P63/mmc BN(0001) on P4/nmm AgLaOS(001) | r2SCAN+rVV10 | shortest distance across 2.57 Å
MnO(100) covered by ZrRu(110) | r2SCAN+rVV10 | shortest distance across 2.17 Å | interface dipole 1.53 eV